Computed values

Calculations on a Cr2NCl(11-20) slab (P3m1) (7.8 Å thick film) with PBEsol (remark: doubtful) yield a work function Φ of 4.6 eV.

Calculations on an InAl2(10-10) slab (P-3m1) (15.9 Å thick film) with PBE+D3(BJ) yield a work function Φ of 3.8 eV.